First-principles data

* CaMgV₂O₇ (space group C2, no. 5): DFT-HSE06 ΘD (elastic) 406.2 K
* MnCoP₂ (space group P4/mmm, no. 123), at 6 GPa: DFT-PBEsol ΘD (elastic) 583.4 K
* Mn₂Rh₅Cu (space group I4/mmm, no. 139): PET-OMat-S (machine-learned potential) (remark: not the ground state) ΘD (elastic) 429.1 K
* CdHgZn₂S₄ (space group Pm, no. 6): DFT-PBEsol ΘD (elastic) 251.4 K
* WAs (space group Pnma), on the lattice of WP: DFT-PBEsol ΘD (elastic) 414.8 K
* Ba₂GeTe₃ (space group P3̄m1, no. 164): DFT-PBEsol ΘD (elastic) 191.6 K
* Ga₂B₄As₃Sb₃ (space group P3m1, no. 156): DFT-PBEsol ΘD (elastic) 424.5 K
* ThTeF₂ (space group Pmmn, no. 59): DFT-r2SCAN ΘD (elastic) 274.6 K